DFT results

| Formula | Space group | Case | Theory | Remark | Result |
|---|---|---|---|---|---|
| Si-alloyed polar Pca2₁ HfO<sub>2</sub> with Si on 6.25% of cation sites | - | (111) film, biaxial strain ε = -2%, one quasi-random cation arrangement in a Hf<sub>30</sub>Si<sub>2</sub>O<sub>64</sub> cell | PBEsol | not checked against measurements | orientationally averaged static dielectric constant, clamped cell 24.3; static dielectric constant normal to the film at fixed strain 26.3; ε<sub>∞</sub> (mean) 5.05; static dielectric constant along the long a axis at fixed strain 19.0; clamped static relative permittivity along b 25.6; static dielectric constant along the polar c axis at fixed strain 28.5 |
| bare Si0.5Ge0.5(100), with buckled dimers (p(2×2)) | - | etch step Cl2(g) → Cl (on 1 Ge) + Cl (on 1 Si) (Cl2 breaking its Cl-Cl bond), 1.22 nm² cell | r2SCAN+rVV10 | not checked against measurements; no saddle was found; one random arrangement of the alloy | activation energy barrier with the start of the path taken as zero 0.00 eV |
| Li-Si co-doped wurtzite GaN with 4.17% Li and 8.33% Si on the cation sites | - | zero pressure, one Ga<sub>42</sub>Si<sub>4</sub>Li<sub>2</sub>N<sub>48</sub> SQS | LDA | not checked against measurements | cell parameter a 3.135 Å; c-axis lattice parameter 5.102 Å |
| Ti-doped InGaZnO<sub>4</sub> (R3m, 6.25% of In sites, 7.7×10²⁰ cm⁻³) | - | Ga and Zn on separate crystal planes, periodically arranged neutral dopants, cell fixed to the undoped r2SCAN one, spin-orbit interaction omitted | LAK on r2SCAN geometries | not checked against measurements; dopant states pin the Fermi level, so the carrier count is an estimate | mean energy of the third-lowest Ti d level in the conduction band (above the valence band edge) 5.08 eV; bottom of the third-lowest Ti d level in the conduction band (above the valence band edge) 4.99 eV; top of the third-lowest Ti d level in the conduction band (above the valence band edge) 5.26 eV; filling of the third-lowest Ti d level in the conduction band 0.0 %; share on Ti of the third-lowest Ti d level in the conduction band 48 % |
| reaction Ru(Me-amd)(CO)* → Ru(CO)* + Me-amd* on Ru(10-15) | - | Me-amd: N,N'-dimethylacetamidinate | RPBE//rev-vdW-DF2 | this method puts whole depositions too far uphill | ΔE<sub>rxn</sub> (species adsorbed separately) -0.34 eV |
| the intermediate in the aqueous oxidation of the Si-Si bond of Si(SiH3)(OH)F-SiH3 (a cluster model of silicon) by H2O2 | - | 3 further explicit waters, etchant at 1 mol/L, multistep oxidation; at this point: adduct | B3LYP-D4/C-PCM | - | Si–Si_LG distance (LG: leaving group) 2.367 Å |
| Cu on an interfacial Si site (coincidence interface, Si-terminated CoSi<sub>2</sub>(111) / Ta-terminated WC-type TaN(0001)) | - | 1 solute per 0.86 nm², 7:12 surface unit cell match, twist angle 10.9°, TaN strain -2.2% and -2.2% | r²SCAN | not checked against measurements; an idealized interface, with no sites tried inside the TaN; the conductor would break within itself first | free-surface segregation energy (substitutional, bulk CoSi<sub>2</sub> reference, solute on the CoSi<sub>2</sub> fracture face, negative = binding) -0.28 eV |
| gaseous SiCl(NMe2)⁻ | - | doublet, anion of: chloro(dimethylamido)silicon | ωB97X-D3(BJ) | - | zero point energy (ZPE) 2.258 eV |
| InGaZnO<sub>4</sub> (amorphous, low density, 5.24 g/cm³) | - | Zn atom (bonded to 4 O; 2.47 Å from the defect) at interstitial H (charge -1; as a hydroxyl; nearest metals Zn at 2.5 Å, In at 2.7 Å, In at 2.7 Å, Zn at 3.1 Å and In at 3.3 Å) | r²SCAN | not checked against measurements; a learned potential made the glass; it may ionize in a larger cell; metals trap two of the electrons, and in HSE06 such forms are almost never as stable as charge +1; includes a lasting rearrangement of the glass; without the cell's charged background, about 0.2 eV higher per unit of positive charge; with the core hole its sign may differ | Zn 1s binding energy shift without final-state effects, relative to the Zn average in the defect-free film -0.08 eV; initial-state chemical shift of the Zn 1s XPS binding energy from the same atom's defect-free value -0.09 eV |
| amorphous Ga-Zn mixed oxide with a molar Ga-to-Zn ratio of 5:1 | - | Zn atom (neighbours O at 1.92, 1.94 and 1.97 Å; nearest metal Ga at 3.10 Å; 4.38 Å from the defect) at an O vacancy (charge +1; the missing O was bonded to 3 Ga and 1 Zn; nearest metals Ga at 1.6 Å, Zn at 2.2 Å, Ga at 2.5 Å, Ga at 2.5 Å and Ga at 3.2 Å) | LAK on r2SCAN geometries | not checked against measurements; a learned potential made the glass; the isotropic part lacks core polarization; this form is never the stable one in HSE06 | ⁶⁷Zn isotropic hyperfine parameter A<sub>iso</sub> 34.3 MHz; principal ⁶⁷Zn HFCC (smallest in magnitude) 33.0 MHz; intermediate-magnitude principal component of the zinc-67 hyperfine interaction 33.7 MHz; largest-magnitude ⁶⁷Zn A-tensor principal component 36.3 MHz |
| Ge | Fd-3m | under a constant hydrostatic pressure of 8 GPa, in tension along [111], other stresses relaxed, stress and strain counted from the hydrostatic state | r²SCAN | - | spacing of the Ge-Ge neighbours stretched most by the load at 0% strain in tension 2.387 Å; spacing of the Ge-Ge neighbours stretched most by the load at 1% strain in tension 2.399 Å; spacing of the Ge-Ge neighbours stretched most by the load at 2.5% strain in tension 2.419 Å; spacing of the Ge-Ge neighbours stretched most by the load at 5% strain in tension 2.456 Å; spacing of the Ge-Ge neighbours stretched most by the load at 7.5% strain in tension 2.498 Å; spacing of the Ge-Ge neighbours stretched most by the load at 10% strain in tension 2.541 Å |
| nitrogen substituting for oxygen in amorphous indium gallium zinc oxide (In:Ga:Zn = 2:1:1) | - | O site, originally CN = 4 with r(Zn–O) = 1.99, 2.02 Å and r(In–O) = 2.15, 2.17 Å | DD-PBE0 | a learned potential made the glass; not checked against measurements, and a related check on crystals missed; a single hole may be bound too weakly; one site in one model | (0/+) charge transition level below the CBM 1.85 eV; (-/0) charge transition level below the CBM 1.34 eV; (0/+) charge transition level above the VBM 1.35 eV; (-/0) charge transition level above the VBM 1.86 eV |
| gaseous MoCp(CO)2⁻ | - | anion of: dicarbonyl(cyclopentadienyl)molybdenum | ωB97M-V//ωB97X-D3(BJ) | - | ground-state multiplicity 1 |
| Cl-covered TiN(100) at a coverage of 1.4 Cl atoms/nm², starting from the clean surface | - | reaction Cl(g) → Cl(surface), 0.71 nm² slab cell | r2SCAN+rVV10 | not checked against measurements | average ΔE of reaction over the coverage range from zero to the present coverage -4.16 eV |
| Al/Ta co-substituted Pca2₁ ZrO<sub>2</sub> (Al on 3.12% of cation sites, Ta on 3.12% of cation sites) | - | unstressed, one Zr<sub>30</sub>AlTaO<sub>64</sub> SQS, uniform polarization inversion, SA-type oxygen displacement across the cation planes, Pbcm structure on the path | r2SCAN+rVV10 | this method missed its lab check; real films switch at far lower fields | E<sub>c</sub> (intrinsic, max. path slope, forward) 12.6 MV/cm; intrinsic coercive field from the maximum slope of the switching path, backward 12.8 MV/cm |
| ALD surface step IrF<sub>6</sub>* + Si* → IrF<sub>5</sub>* + SiF* on Ir(111) with 7.8 nm⁻² of preadsorbed Si | - | slab cell with a surface area of 1.03 nm² | rev-vdW-DF2 | this method missed its lab check on clean surfaces' barriers; only an estimate, as no saddle converged; it binds differently on the clean surface; the top lies below the separated reactants or products | transition-state destabilisation relative to the clean surface, both energies referenced to the gas (positive = less stable) -2.60 eV |
| wurtzite ZnO with uncompensated vacancies on 2.08% of the O sites | - | stress-free, Zn48O47 cell, single domain | r²SCAN | not checked against measurements | e33 piezoelectric coefficient 1.20 C/m2; e31 piezoelectric coefficient -0.60 C/m2; e15 piezoelectric coefficient -0.46 C/m2; piezoelectric stress constant e<sub>31</sub>,f of a clamped thin film -1.20 C/m2 |
| C vacancy near the interface of SiO2 on 4H-SiC(11-20) | - | 5.3 Å inside the 4H-SiC as measured from interface 2, site with 4 bonds to Si | r²SCAN | one site in one model; the same calculation in HSE06 missed its lab check | thermodynamic transition level ε(+2/+1) relative to the 4H-SiC valence band maximum 1.12 eV; thermodynamic transition level ε(+1/0) relative to the 4H-SiC valence band maximum 1.31 eV; thermodynamic transition level ε(0/-2) relative to the 4H-SiC valence band maximum 2.35 eV |
| β-Si<sub>3</sub>N<sub>4</sub>(0001) passivated by 6.0 NH<sub>2</sub> and 6.0 NH per nm² | - | etch step (*N)SiF3 + H2O(g) + H2O(g) → *NH + H2O(g) + SiF3(OH)(g) (H2O breaking the last Si-N back bond, with a second H2O as the proton's relay; once the site has reacted with 2 HF; the site also has a dative bond), 1.50 nm² slab cell | r2SCAN+rVV10 | the reference surface relaxed to a lower form | ZPVE correction to the pre-reaction co-adsorption energy of both molecules 0.20 eV |
| a Ga dangling bond (backed by three N) near the interface of Si3N4 on the polar faces of GaN | - | 0.6 Å into the GaN from interface 1, the Ga face, (0001), of GaN against Si3N4, total charge +1, reaction: Ga-H + H on an anion → bare Ga + H2 | HISS | one path at one site in one model; not checked against measurements | activation energy of the forward reaction 1.46 eV; barrier height for the reverse reaction 0.45 eV; energy difference between final and initial states, E<sub>f</sub> − E<sub>i</sub> 1.01 eV |
| H-passivated Si(111) (one H per top-layer Si) after substitution of Cl for H at 2.6 nm⁻² | - | recoil ejection of Cl from the surface, outward normal impulse on an outermost chlorine atom bound to 1 surface silicon atom, recoil energy 4.929 eV, one trajectory in a 1.15 nm² simulation cell at 0 K | r2SCAN molecular dynamics | - | local magnetic moment in the atomic spheres of the Cl at 10.27 fs 0.00 μB; local magnetic moment in the atomic spheres of the Cl at 22.81 fs 0.00 μB; local magnetic moment in the atomic spheres of the Cl at 38.21 fs 0.00 μB; local magnetic moment in the atomic spheres of the Cl at 55.81 fs 0.36 μB; local magnetic moment in the atomic spheres of the Cl at 80.01 fs 0.44 μB |
| Na-Sc co-doped wurtzite ZnO with 4.17% Na and 4.17% Sc on the cation sites | - | zero pressure, one Zn<sub>44</sub>Na<sub>2</sub>Sc<sub>2</sub>O<sub>48</sub> SQS | r2SCAN+rVV10 | - | cell volume per cation 23.79 Å3; c/a ratio 1.599; average internal structural parameter u 0.3821 |
| H interstitial near the amorphous Al<sub>2</sub>O<sub>3</sub>/amorphous In<sub>3</sub>GaZn<sub>2</sub>O<sub>8</sub> interface | - | 2.5 Å into the amorphous In3GaZn2O8 from interface 1, bonded to 1 O at charge +1, bonded to 1 O at charge -1, Fermi level at the VBM of amorphous In3GaZn2O8, against H2 molecules | HSE06 | one site in one model; the H stays a proton, with its electrons on the stack's own atoms; not checked against measurements | formation energy, charge state -1 2.61 eV |
| bare W(110) slab | - | C atom (in C10H9ClHf; bonded to H, 2 C and Hf; one of 7 alike) of reacted HfCp2Cl2 (split into C10H9ClHf (on W), H (on W) and Cl (on W)), adsorption density 0.88 nm⁻² | PBEsol ΔSCF on r2SCAN+rVV10 geometries | not checked against measurements; other products may be lower; a charge-transfer final state, so the main line may lie higher | core-level C 1s binding-energy shift (relative to C bonded to H, 2 C and Hf in gaseous HfCp2Cl2, after adding the adsorbate-free surface's work function) -0.64 eV |